Calculated properties

Compound, Symmetry, System, Method, Remark, Result
PdSr₄O₆, R-3c, -, DFT (r2SCAN), -, hull distance 0.0 meV per atom; cohesive energy per atom 5.02 eV atom⁻¹; theoretical density 5.65 g/cm3
Li₂B₆O₉F₂, Cc, O self-interstitial, DD-RSH-CAM, -, (+2/+1) CTL above the VBM 0.39 eV; (+2/+1) CTL below the CBM 10.91 eV; (+1/0) CTL above the VBM 4.08 eV; (+1/0) CTL below the CBM 7.21 eV; (0/−1) CTL above the VBM 5.19 eV; (0/−1) CTL below the CBM 6.10 eV
Cu2HgSnS4, I-42m, "neutral Hg vacancy, Hg-rich", DFT (r2SCAN), -, E_f 0.97 eV
(110) full-Heusler AlNbFe₂ surface, -, "terminated by AlNbFe2 over AlNbFe2, from the bulk band edges", DFT (r2SCAN), -, E_vac − E_CBM 4.02 eV
ordered Cd₀.₅Zn₀.₅Te, Cm, "Te antisite on the Cd site, site 2a at 0 0 0, in the growth that favours it most", r²SCAN+rVV10 with HSE06 band edges, further charges may be stable, "E_f(q = +2, E_F = E_VBM) 0.94 eV; E_f(q = +1, E_F = E_VBM) 1.01 eV; E_f(q = 0, E_F = E_VBM) 1.34 eV; E_f(q = -1, E_F = E_VBM) 2.67 eV; E_f(q = -2, E_F = E_VBM) 3.88 eV"
Cd₃PbCl₈, R-3m, -, hybrid DFT (HSE06), -, calculated single-layer band gap 4.43 eV
Sr3Ta6Si4O26, P-62m, Si on Ta's site, r²SCAN with HSE06 band edges, further charges may be stable, no. of unpaired e⁻ (charge 0) 1; no. of unpaired e⁻ (charge -1) 0.00
K4Nb2Si8O23, P-1, "(110) surface, ending in O over K, KO, Si and O", DFT (r2SCAN), -, calculated electronic band gap of the surface 3.24 eV
IGZO (InGaZnO₄), P2/m, "pair made of substitutional N on the O site and a Ga vacancy, an ordered alloy", hybrid DFT (HSE06), v_Ga can rearrange into a lower defect, binding energy E_b for N_O⁰ + V_Ga⁻³ → (N_O–V_Ga)⁻³ (positive = bound) -0.21 eV
Ag2F5, P-1, "(1-10) surface, ending in Ag over 2 F, from the bulk band edges", DFT (r2SCAN), -, VBM depth below vacuum 8.06 eV
calcium pyroniobate (Ca₂Nb₂O₇), Cmc2₁, "(110) surface, terminated by O over Nb and O, from the bulk band edges", DFT (r2SCAN), -, VBM depth below vacuum 6.65 eV
Ga₂SiS, I-42d, substitutional N on the S site, hybrid DFT (HSE06), -, (0/−1) CTL above the VBM 0.04 eV; (0/−1) CTL below the CBM 2.07 eV